crystal & symmetry & case & functional & remark & result & observed \\
\hline
orthorhombic BaSi2 & Pnma & -1.6% biaxial strain in the (010) plane & PBEsol0 & - & calculated band gap E$_g$ 1.9 eV & unstrained BaSi2 (orthorhombic BaSi2 type, Pnma): band gap 1.3 eV (300 K, indirect) \\
ordered InP$_{0.4}$As$_{0.6}$ & Cm, #8 & at 1.5 GPa & r2SCAN0 & - & average volume per atom 26 Å³ per atom & - \\
Al2Ga2Sb3As & P3m1 & - & hybrid DFT (HSE06) & - & calculated lowest direct bandgap 0.667 eV & - \\
Ca1 F2 N2 Sr3 & R-3m, #166 & - & DFT (r2SCAN) & doubtful & hole conductivity effective mass (directional harmonic mean) 2.290 m0 & - \\
As1 B4 P2 Sb1 & P-4m2, #115 & - & AFQMC & - & cohesion energy 4.742 eV/atom & - \\
Cl2 Na1 & C2/m, #12 & - & DFT (PBEsol) & - & calculated density 2.098 g/cc; average nearest-neighbour interatomic distance 2.549 angstrom; lattice parameter a 19.29 angstrom; unit-cell edge length b 3.882 angstrom; unit-cell parameter c 3.992 angstrom; lattice angle β of the conventional cell 96.03 ° & - \\
Cu2ZnCdV2O8 & C2/m & - & DFT (PBEsol) & - & longitudinal wave velocity of the polycrystalline aggregate 5.753 km/s; polycrystalline transverse sound velocity 2.623 km/s; θ$_D$^el 389.7 K & - \\
Ac1 Cs2 La1 S2 Se2 & P2/m, #10 & - & r2SCAN+SOC & - & formation energy -2.1 eV/atom & - \\
Ag1 K5 O2 S1 & P4/mmm, #123 & on the lattice of K5AuO2S & DFT (PBEsol) & without LO-TO splitting & ω$_{max}$(Γ) 563 cm-1 & - \\
AlB2-type ScZn$_2$ & - & -1% biaxial strain in the (0001) plane & DFT (r2SCAN) & - & relative change in the (0001) interplanar spacing 0.775 % & - \\
Cu4 K4 S3 Se1 & Imm2, #44 & +2.4% biaxial strain in the (010) plane, other dimensions held & PET-OMAD-S+D3(BJ) (machine-learned potential) & - & lowest Γ-point phonon frequency excluding acoustic modes (imaginary reported as negative) 64.06 cm-1 & - \\
Al1 Cr1 F6 & R-3, #148 & - & HSE12s & - & CBM effective mass 2.18 m0 & - \\